With vdW-DF-cx, we obtain for monoclinic Hf2AlSiGe [Cm] (remark: doubtful: it includes the strain energy of another functional's geometry) an energy of mixing from Hf2AlSi2 and Hf2AlGe2 in the Immm structure of 4.296 meV/atom.